Relaxed structures from a DFT study of Hf on Si's site near the interface of orthorhombic Hf0.5Zr0.5O2(100) on amorphous SiO2

They can include metastable forms and reference structures, such as a clean host or a free molecule. Learned potentials proposed many of the starting structures, and made any amorphous part.

A periodic cell (Hf51O348Si73Zr50), relaxed in HSE06:
522
Lattice="11.3553 11.343 0 -11.2586 11.343 0 0 0 25.8547" pbc="T T T"
O 0.602 1.089 0.019
O -1.767 7.531 0.046
O 2.982 5.636 0.086
O 0.44 6.4 0.146
O 0.009 9.872 0.087
O 2.977 17.293 0.077
O -1.518 19.278 0.071
O 0.008 21.465 0.132
O -6.259 7.641 0.234
O 4.959 7.647 0.169
O 7.293 8.811 0.222
O -3.96 8.976 0.213
O -4.48 12.408 0.176
O 6.747 12.354 0.21
O 9.334 13.139 0.233
O -8.753 10.857 0.287
O -1.891 13.169 0.332
O -6.064 15.558 0.318
O 0.485 18.108 0.286
O 2.493 10.883 0.393
O 4.924 15.435 0.406
Hf -7.678 9.145 0.906
Zr 2.41 13.07 0.948
Hf 3.575 9.215 0.958
Zr -2.104 15.454 0.959
Hf 1.208 16.3 0.985
Hf 1.477 5.031 1.128
Zr -0.001 8.057 1.091
Zr -2.16 3.863 1.178
Zr 4.588 5.837 1.172
Zr 6.784 10.619 1.297
Zr -4.529 10.699 1.311
Zr -8.824 12.778 1.318
Hf -5.278 14.156 1.321
Zr 4.675 17.131 1.288
Zr 0.05 19.808 1.328
Hf -3.295 7.401 1.436
Hf 10.443 11.853 1.413
Hf 5.901 14.069 1.372
Hf -3.059 18.707 1.392
Hf -0.801 11.816 1.474
O -0.262 3.764 1.708
O 1.891 8.375 1.777
O -2.559 10.747 1.785
O 8.748 10.73 1.77
O 4.226 12.926 1.806
O -6.894 12.993 1.81
O -0.316 15.126 1.896
O -4.682 17.585 1.903
O 1.967 19.94 1.903
O -4.86 6.276 2.093
O -6.132 10.128 2.395
O 5.223 10.059 2.372
O -3.571 14.676 2.435
O 0.724 1.071 2.52
O 2.055 3.239 2.535
O -2.494 5.568 2.482
O -1.518 7.912 2.519
O 0.949 12.404 2.483
O 2.045 14.685 2.482
O 7.603 14.664 2.499
O 3.031 5.538 2.576
O 4.162 7.839 2.635
O -7.159 7.859 2.63
O -2.382 16.936 2.596
O 3.098 16.904 2.55
O -1.451 19.265 2.607
O -0.312 10.204 2.746
O -0.292 21.542 2.744
O 0.617 6.336 2.809
O -4.727 12.332 2.779
O 6.467 12.324 2.776
O -3.928 8.791 2.909
O 7.423 8.763 2.918
O 0.691 17.705 2.895
O -1.631 1.808 2.956
O -8.41 11.225 2.976
O -6.007 15.434 2.971
O 5.248 15.429 2.988
O 2.961 10.726 3.09
O -1.462 12.978 3.092
Zr 0.207 2.856 3.604
Zr 2.42 7.377 3.602
Zr 4.562 11.824 3.624
Zr 0.281 14.165 3.626
Zr -4.237 16.473 3.627
Zr 2.454 18.692 3.613
Zr -4.331 5.112 3.699
Zr -2.053 9.696 3.688
Zr 9.206 9.678 3.746
Zr -6.589 11.931 3.667
Hf 5.62 8.585 3.944
Hf 3.439 4.081 4.027
Hf -1.081 6.336 3.972
Hf -5.72 8.602 3.958
Hf -10.112 10.903 4.029
Hf 1.201 10.869 4
Hf -3.282 13.16 4.03
Hf 7.927 13.152 4.046
Hf 3.421 15.417 3.999
Hf -0.999 17.652 4.037
O -0.993 4.279 4.44
O 5.825 6.556 4.497
O 1.249 8.786 4.497
O 3.553 13.348 4.493
O -0.901 15.61 4.54
O 1.33 20.186 4.51
O -5.506 6.563 4.552
O -3.168 11.118 4.571
O 8.124 11.14 4.552
O -7.66 13.406 4.559
O 0.478 1.31 5.033
O -1.768 8.087 5.031
O 5.069 10.338 5.024
O -6.277 10.355 5.014
O 2.753 5.834 5.071
O 0.536 12.617 5.055
O -3.969 14.902 5.053
O 7.309 14.898 5.094
O 2.793 17.164 5.073
O -1.691 19.439 5.077
O 1.66 3.564 5.225
O -2.866 5.828 5.185
O 3.926 8.099 5.249
O 1.705 14.894 5.245
O -2.806 17.177 5.226
O -7.401 8.101 5.251
O -0.597 10.353 5.309
O -5.07 12.631 5.346
O -0.554 21.729 5.303
O 6.237 12.635 5.379
O 0.162 6.525 5.645
O -4.359 8.84 5.643
O 6.993 8.843 5.633
O -8.842 11.122 5.712
O 2.472 11.107 5.733
O 9.239 13.399 5.715
O -6.564 15.646 5.719
O 4.716 15.618 5.707
O 0.246 17.9 5.703
O -2.072 13.389 5.76
Zr -2.221 4.091 6.291
Zr 4.567 6.365 6.278
Zr 0.059 8.614 6.269
Zr -4.445 10.883 6.288
Zr 6.842 10.885 6.297
Zr 2.342 13.146 6.294
Zr -8.953 13.172 6.293
Zr -2.165 15.436 6.298
Zr 4.603 17.695 6.281
Zr 0.113 19.983 6.286
Hf 1.345 5.156 6.629
Hf -3.218 7.44 6.583
Hf -7.678 9.701 6.617
Hf 3.634 9.694 6.612
Hf -0.901 11.973 6.622
Hf 10.391 11.996 6.628
Hf -3.153 18.782 6.599
Hf -5.412 14.237 6.663
Hf 5.875 14.235 6.678
Hf 1.387 16.484 6.652
O -0.381 4.005 7.14
O -4.896 6.254 7.119
O 1.905 8.579 7.123
O -4.847 17.616 7.124
O 1.958 19.935 7.134
O -2.647 10.865 7.2
O 8.662 10.875 7.192
O -7.143 13.127 7.219
O 4.159 13.11 7.212
O -0.332 15.359 7.188
O 0.816 1.154 7.6
O -1.44 7.968 7.62
O -5.917 10.256 7.648
O 5.39 10.252 7.65
O 0.861 12.483 7.609
O -1.377 19.316 7.643
O 3.12 5.687 7.663
O -3.648 14.797 7.715
O 7.667 14.793 7.714
O 3.162 17.019 7.673
O -2.546 5.705 7.82
O -0.291 10.223 7.845
O -2.499 17.051 7.846
O -0.24 21.582 7.838
O 1.968 3.424 7.927
O -7.049 7.997 7.853
O 4.257 8 7.864
O 2.016 14.752 7.944
O -4.753 12.528 7.986
O 6.547 12.525 8.003
O 0.735 6.306 8.3
O -3.803 8.596 8.297
O 7.507 8.607 8.306
O 0.793 17.645 8.328
O -1.546 1.79 8.407
O -8.25 10.849 8.364
O 3.059 10.829 8.381
O -1.496 13.124 8.423
O -6.023 15.337 8.413
O 5.28 15.334 8.418
Zr 0.17 2.904 8.943
Zr -4.374 5.236 8.909
Zr 2.491 7.448 8.87
Zr -2.097 9.754 8.891
Zr 9.212 9.757 8.892
Zr -4.326 16.581 8.915
Zr 2.539 18.787 8.872
Zr -6.524 12.002 8.967
Zr 4.778 11.993 8.971
Zr 0.215 14.238 8.957
Hf -10.097 10.855 9.149
Hf -1.109 6.435 9.167
Hf 1.209 10.835 9.153
Hf -1.055 17.776 9.181
Hf 3.419 4.051 9.345
Hf -5.614 8.726 9.279
Hf 5.696 8.724 9.29
Hf -3.334 13.288 9.351
Hf 7.969 13.286 9.354
Hf 3.458 15.39 9.351
O 1.268 20.143 9.641
O -5.602 6.636 9.675
O 5.704 6.635 9.685
O 1.208 8.782 9.653
O -0.992 4.377 9.812
O -0.94 15.719 9.839
O -3.012 11.301 9.97
O 8.299 11.302 9.971
O -7.735 13.334 9.993
O 3.582 13.33 10.002
O 0.612 1.246 10.118
O 0.677 12.572 10.112
O 2.73 5.845 10.237
O -1.706 8.17 10.218
O -6.157 10.483 10.25
O 5.175 10.485 10.245
O 2.778 17.185 10.243
O -1.651 19.517 10.224
O -2.893 5.989 10.386
O -0.6 10.392 10.372
O -3.954 15.07 10.41
O 7.353 15.068 10.404
O -2.843 17.335 10.403
O -0.546 21.744 10.361
O -7.415 8.215 10.523
O 3.891 8.22 10.545
O 1.6 3.566 10.618
O -5.071 12.818 10.63
O 6.245 12.815 10.641
O 1.651 14.902 10.631
O -4.275 8.986 10.915
O 7.037 8.982 10.926
O 0.005 6.572 10.996
O -6.598 15.669 11.041
O 4.715 15.672 11.036
O 0.07 17.919 11
O -2.141 2.237 11.134
O -9.042 10.884 11.107
O 2.264 10.862 11.124
O -2.099 13.578 11.144
Zr 4.458 6.426 11.441
Zr 0.122 8.682 11.446
Zr 4.507 17.765 11.431
Zr 0.19 20.031 11.427
Zr -2.261 4.297 11.488
Zr -9.092 12.926 11.521
Zr 2.22 12.908 11.518
Zr -2.216 15.641 11.5
Zr -4.564 10.991 11.677
Zr 6.747 10.983 11.684
Hf -1.27 11.779 11.672
Hf 10.048 11.786 11.67
Hf 1.228 5.286 11.845
Hf -3.075 7.583 11.821
Hf -3.014 18.927 11.832
Hf 1.277 16.626 11.856
O -4.919 6.409 12.136
O 6.387 6.411 12.148
Hf -5.35 14.416 12.114
Hf 5.954 14.408 12.103
O 1.81 8.256 12.283
Hf -7.939 9.534 12.273
Hf 3.341 9.518 12.323
O 1.882 19.619 12.267
O -0.443 4.008 12.523
O -0.399 15.355 12.544
O 0.263 1.516 12.64
O -2.854 11.151 12.59
O 8.467 11.15 12.587
O 0.322 12.852 12.604
O 3.001 5.842 12.817
O 3.056 17.186 12.816
O -1.428 8.222 12.876
O -0.346 10.359 12.95
O -1.339 19.545 12.868
O -0.265 21.694 12.921
O -2.528 5.833 12.975
O -7.783 12.374 12.953
O 3.511 12.358 12.965
O -2.473 17.181 12.986
O -6.685 7.772 13.15
O -6.135 10.425 13.066
O 5.16 10.415 13.07
O -5.175 12.64 13.135
O 6.125 12.632 13.139
O 4.621 7.767 13.174
O -3.799 15.19 13.227
O 7.504 15.182 13.208
O 1.91 3.298 13.258
O 1.944 14.651 13.267
Si 0.294 2.908 13.44
Si 0.337 14.23 13.425
Si -5.198 7.272 13.548
O -4.02 8.323 13.506
O 7.295 8.324 13.512
Si 6.115 7.274 13.561
O -6.714 14.796 13.574
O 4.584 14.796 13.556
O 0.8 5.862 13.763
Si -6.469 11.874 13.775
Si 4.832 11.865 13.776
O 0.862 17.233 13.772
Si -0.982 9.31 14.025
Si -0.874 20.637 13.997
Si -3.497 5.183 14.127
O -8.562 9.898 14.14
Si -3.434 16.535 14.146
O 2.694 9.874 14.182
Si 2.275 6.141 14.312
Si 2.341 17.505 14.312
Si 3.176 3.53 14.382
Si 3.222 14.889 14.371
O -4.818 6.057 14.592
O -4.755 17.408 14.608
O 0.296 8.737 14.811
O 0.409 20.104 14.801
O -0.17 2.765 14.929
O -0.17 13.992 14.888
O -2.106 9.641 15.141
O 9.266 9.591 15.114
O 2.897 4.909 15.161
O 2.526 7.456 15.182
Si 1.862 8.939 15.187
O 2.959 16.269 15.159
O 2.62 18.824 15.176
Si 1.976 20.317 15.159
O -6.505 12.019 15.4
O 4.784 12.001 15.4
O -2.625 4.986 15.465
O -8.377 13.72 15.482
O 2.931 13.735 15.464
O -2.55 16.359 15.481
O 0.412 11.601 16.063
O -10.783 11.763 16.06
Si -0.177 13.084 16.222
Si -0.133 1.892 16.292
O -1.847 7.37 16.391
Si -7.148 13.172 16.376
Si 4.156 13.178 16.351
O 5.18 14.44 16.511
O -1.622 18.684 16.477
Si -2.117 8.954 16.627
O -1.739 12.94 16.593
O -6.173 14.471 16.551
Si -1.909 20.283 16.606
Si -1.921 5.79 16.697
O 1.777 9.516 16.715
O -9.439 9.615 16.663
O 9.671 13.027 16.686
Si -1.806 17.098 16.731
O -0.514 5.077 17.04
O -0.429 16.304 17.047
Si 0.546 10.44 17.212
Si 0.697 21.901 17.157
O 0.618 13.934 17.34
O 0.625 2.781 17.413
O -3.532 9.163 17.443
O 7.94 9.155 17.393
O -0.859 9.627 17.412
O -3.764 14.344 17.409
O 7.588 14.395 17.43
O -0.692 21.064 17.351
O 3.671 12.784 17.848
Si -5.22 14.895 17.787
Si 6.101 14.889 17.76
O -7.584 12.721 17.877
Si -2.523 13.469 17.897
Si 8.851 13.573 17.961
O -2.711 5.604 18.073
Si -0.152 15.119 18.13
O -5.14 16.479 18.139
O 6.115 16.478 18.101
O -2.6 16.865 18.102
Si -0.175 3.971 18.194
O 0.853 11.196 18.609
O -10.364 11.33 18.551
O -3.036 12.192 18.717
O -1.492 14.408 18.729
O -1.502 3.21 18.784
O 8.312 12.306 18.787
Si -4.284 8.911 18.891
Si 7.304 8.918 18.873
Si -4.014 5.805 18.961
Si -3.896 17.129 18.996
O 5.724 9.197 19.105
O -5.746 14.083 19.078
O 5.564 14.084 19.051
O -5.902 9.053 19.159
O -4.066 7.369 19.271
Si 4.235 13.211 19.323
O 0.74 15.64 19.339
O -3.835 18.706 19.251
O 0.656 4.651 19.362
Si -7.051 13.175 19.363
O 1.32 18.206 19.673
O 3.338 8.536 19.923
O -3.63 9.948 19.941
O 8.124 9.884 19.881
Si -2.752 11.296 20.024
O 0.557 20.662 20.019
Si 0.472 22.26 20.023
O -1.234 10.86 20.146
Si 0.356 10.871 20.117
Si 8.659 11.392 20.065
O 4.637 11.87 20.089
O -6.612 11.872 20.189
O 10.238 11.395 20.299
O -3.879 5.014 20.354
O -8.258 8.701 20.411
Si 4.853 8.803 20.427
O -8.026 13.968 20.395
O 3.298 14.025 20.38
O -3.839 16.368 20.412
Si 1.195 16.754 20.376
O 1.169 6.983 20.524
O 0.894 9.43 20.482
Si 1.565 19.545 20.549
Si -6.651 8.781 20.594
Si 1.141 5.383 20.721
Si 1.994 8.331 20.829
O 2.704 5.068 20.95
O 2.645 16.437 20.978
O 5.435 7.498 21.205
O -9.976 11.568 21.169
O 0.865 11.926 21.218
O 5.092 15.689 21.242
O -6.118 7.436 21.325
O 7.995 12.085 21.337
O -3.1 12.212 21.285
O -6.165 15.504 21.355
Si 3.54 3.824 21.484
Si 3.581 15.233 21.454
O 5.018 9.93 21.591
Si 6.622 15.921 21.645
O 0.18 16.858 21.638
O -6.284 9.912 21.696
Si 4.64 11.485 21.662
Si -4.66 15.891 21.721
Si -6.527 11.494 21.764
O 0.256 4.873 21.961
O 1.077 19.269 22.073
O 7.254 14.543 22.18
O 2.532 8.608 22.323
O 3.217 11.724 22.333
O -3.922 14.57 22.278
Si -3.893 12.97 22.435
Si 7.213 12.953 22.41
O -5.373 12.335 22.511
O 5.702 12.394 22.48
O -7.854 11.799 22.611
Si 1.654 11.965 22.618
Si -9.458 11.863 22.651
O -4.749 5.755 22.758
Si 5.552 7.069 22.764
O -4.757 17.098 22.801
Si 0.486 17.943 22.808
Si -5.788 6.997 22.85
O 3.203 3.566 23.045
O 3.374 14.959 23.044
O 1.322 1.931 23.246
O 1.391 13.427 23.26
O 4.094 6.848 23.409
O -1.706 6.498 23.488
O 1.456 6.767 23.598
O 4.21 17.946 23.618
Si 2.729 7.72 23.676
O -5.104 8.219 23.694
O 6.256 8.217 23.697
O -10.024 10.77 23.721
O 1.188 10.843 23.701
O -0.837 18.095 23.708
Hf 0.054 5.517 23.817
O -3.083 12.683 23.81
O 8.013 12.736 23.802
O 1.694 17.502 23.773
Si 2.165 2.995 24.167
Si 2.539 14.142 24.171
Si 2.918 18.197 24.572
O 1.091 4.041 24.822
Si -2.37 6.333 24.917
O 2.768 8.636 24.997
O 3.361 13.044 24.998
O 2.791 19.724 25.078
Si -5.317 8.653 25.216
Si 5.925 8.651 25.199
Si 1.142 10.85 25.306
Si -10.157 10.989 25.299
Si -3.241 13.199 25.306
Si 7.908 13.208 25.309
Si -1.021 17.764 25.298
O -1.654 4.895 25.377
O -3.84 6.341 25.546
O -8.36 13.71 25.457
O 1.886 14.844 25.548
O -6.063 10.06 25.598
O 5.271 10.08 25.601
O -3.687 14.716 25.617
O -0.533 16.134 25.56
O 0.584 12.312 25.822
O 7.446 14.681 25.771
O -2.585 17.218 25.834
